DFT results

We ran ωB97M-V/C-PCM//B3LYP-D4 with no outer waters and a literature proton hydration energy on the dissociation of [La(C$_{6}$H$_{4}$O$_{2}$)(H$_{2}$O)$_{7}$]⁺ into [La(C$_{6}$H$_{4}$O$_{2}$)(OH)(H$_{2}$O)$_{4}$], 2 H$_{2}$O and H⁺ in aqueous solution (ligand, in any protonation state: catecholate) (remark: the same calculation in ωB97M-V/SMD missed its lab check) and found that its pKa value at 25 °C is 12.5.
We ran DD-r2SCAN on a Tc atom occupying a Mg lattice site (TcMg) in rock salt magnesium monoxide (M$_{tot}$ = 2 μ_B at q = +3, M$_{tot}$ = 3 μ_B at q = +2) and found that its (2+/3+) thermodynamic transition level above the valence band edge is 0.79 eV and its (2+/3+) thermodynamic transition level below the conduction band edge is 7.83 eV.